Computed values

Crystal; Space group; System; Method; Remark; Result
Li3Zn; #225; -; PBE+D3; -; incompressibility 22 GPa
PtSi5W3; #44; -; DFT (LDA); -; density of states N(E) averaged over approximately E_F ± 0.2 eV 0.518 states/eV per atom
Al5Zn2; #12; -3% biaxial strain parallel to (001); DFT-PBE; -; atomic volume 16.0 Å3/atom
ordered ZnS0.5Se0.5; #160; -; DFT-PBE; -; low-frequency dielectric constant 10.1
InVP2Cl2; Pm; -0.5% biaxial strain in the (100) plane; rev-vdW-DF2; -; "unit cell dimension a 4.530 Å; cell length b 3.389 Å; c-axis length 8.176 Å; density 3.954 g/cm3; mean nearest-neighbor separation 2.434 Å; min. Cl–1NN distance 2.342 Å"
AlF6K2Na; #225; +1% biaxial strain parallel to (111); DFT-PBEsol; doubtful; directionally averaged hole effective mass (harmonic mean) 3.717 m₀
rock-salt CTa; #225; +2.25% biaxial strain parallel to (110); PET-OMat-S (machine-learned potential); -; "E_strained − E_unstrained 19.65 meV per atom; average in-plane stress (σ_xx + σ_yy)/2 (tensile > 0) 12.29 GPa"
BaSrHf2O6; P4/mmm; -; DFT-r2SCAN; -; atomic volume 14.1 Å3/atom